DFT results

Calculations on silver copper germanide (Ag5CuGe2) (Pm) (on the lattice of Ag5CuSn2) with PBEsol (remark: doubtful: the k-mesh, or the interpolation on it, may be too coarse) yield an average DOS within approximately ±0.2 eV of the Fermi level of 0.282 states/eV per atom.
With SevenNet-l3i5+D3(BJ) (machine-learned potential), we obtain for barium strontium hafnium oxide (BaSrHf2O6) (Amm2) (remark: doubtful) a lowest optical-branch frequency at the BZ center (negative for an imaginary mode) of 47.52 cm^-1.
Calculations on tungsten molybdenum nitride (WMoN2) (P3m1) (+2% biaxial strain in the (10-10) plane, other dimensions held) with PBE yield an average DOS within approximately ±0.2 eV of the Fermi level of 0.732 states/eV per atom, an elastic strain energy of 19.91 meV atom⁻¹ and a half-trace of the in-plane stress tensor (compression negative) of 12.95 GPa.
Calculations on Ge2SbGaTe5 (P3m1) with LDA yield an average volume per atom of 27.0 Å^3/atom.
With PBE+D3(BJ), we obtain for Br2Cl3F3 (Cm) a formation energy of -0.55 eV/atom.
With GW (G₀W₀@PBE), we obtain for Tl3AsS3 (R3m) (-1% biaxial strain in the (11-20) plane) a theoretical Eg (direct) of 1.209 eV.
With HSE06@PBE, we obtain for hexabromodisilane (SiBr3) (C2/m) a theoretical Eg (direct) of 5.130 eV.
Calculations on HfZrGeSiO8 (I-4) (-2.4% uniaxial strain along [001]) with PBEsol yield an average volume per atom of 9.9 Å^3/atom.
Calculations on hafnium titanium oxide (HfTi3O8) (Cmmm) (+3% biaxial strain in the (100) plane, other dimensions held) with r2SCAN yield a reciprocal of the direction-averaged inverse hole effective mass of 2.282 m_0, an elastic strain energy of 35.33 meV atom⁻¹ and a half-trace of the in-plane stress tensor (compression negative) of 16.39 GPa.
With SevenNet-l3i5 (machine-learned potential), we obtain for indium gallium aluminum arsenide (InGa2Al2As5) (I-4m2) (+3% biaxial strain in the (001) plane) an elastic strain energy of 11.56 meV atom⁻¹ and a half-trace of the in-plane stress tensor (compression negative) of 2.440 GPa.
Calculations on the Th-Ga compound ThGa2 (I4_1/amd) (-0.8% biaxial strain in the (001) plane) with r2SCAN yield an elastic strain energy of 1.539 meV atom⁻¹ and a half-trace of the in-plane stress tensor (compression negative) of -1.390 GPa.
Calculations on GePtS2Se2 (P3m1) (+1.5% biaxial strain in the (0001) plane) with PBE+D3(BJ) yield an elastic strain energy of 4.166 meV atom⁻¹ and a half-trace of the in-plane stress tensor (compression negative) of 2.286 GPa.